At the GFN1-xTB (tight binding) level, InGa5As6 (No. 156) shows a volume of 24.2 Å³ per atom.
At the DFT-r2SCAN level, Nb2VN3 (No. 187) shows a density of states within about 0.4 eV of the Fermi level of 0.171 states/eV per atom.
At the DFT-PBE level, ordered Ga0.2Al0.8P0.6As0.4 (No. 44) ((001) plane strained biaxially by +3%) shows a volume of 22.6 Å³ per atom.
At the DFT (LDA) level, ordered W0.5Mo0.5Al5 (No. 149) (uniaxial ε_[1-100] = +1%, ε_⊥ = 0) shows a density of states within about 0.4 eV of the Fermi level of 0.198 states/eV per atom.
At the WC level, Al3As2Sb (No. 156) shows an energy of formation of -0.32 eV per atom.
According to DFT-PBEsol, hexagonal nickel antimonide ((0001) plane strained biaxially by -1%) (remark: without LO-TO splitting) has a top optical phonon of 257 cm⁻¹.
According to PBE+U, PbFe2O3 (P21/m) has a net moment of 0.00 μB per atom.
At the DFT-PBEsol level, Au3Sn2Bi2 (No. 8) (9 GPa) shows a volume of 22.1 Å³ per atom.
At the DFT-PBEsol level, K2TaBiO6 (No. 6) (lattice fixed to that of K2TaNbO6) shows a density of states within about 0.2 eV of the Fermi level of 0.115 states/eV per atom.
At the WC level, MgH2 (Imma) (started as Imma) (remark: doubtful: it includes the strain energy of another functional's geometry) shows an energy relative to the rutile structure of 129.6 meV/atom.
At the PET-MAD-S 1.6 (machine-learned potential) level, silicon carbide (No. 187) (remark: doubtful: it includes the strain energy of another functional's geometry) shows an energy relative to the P63/mmc structure of 877.9 meV/atom.
At the PBE+D3(BJ) level, NbPtS4 (No. 10) shows an energy of formation of -0.65 eV per atom.
At the PBE+U level, EuNi9Si4 (No. 140) shows an energy of formation of -0.52 eV per atom.
According to SevenNet-0 (machine-learned potential), Mg5ZnO6 (C2/m) (+2% biaxial strain in the (001) plane) has an energy relative to the unstrained cell of 7.181 meV/atom and a mean in-plane stress, positive in tension of 5.835 GPa.
According to DFT-PBE, ordered ZnSn0.5Ge0.5O3 (No. 146) has a mean electron mass of 0.20 electron masses.
At the DFT-PBEsol level, WC-type vanadium nitride (+1% axial strain in the [1-100] direction) shows a lattice constant a of 2.731 Å, a lattice constant c of 2.620 Å, a density of 6.413 g/cm³, a mean distance to the nearest neighbour of 2.043 Å, a shortest distance from V to its first shell of neighbours of 2.043 Å and a longest distance from V to its first shell of neighbours of 2.052 Å. Experimentally, unstrained VN (Fm-3m) has a density of 6.13 g/cm³ (298 K).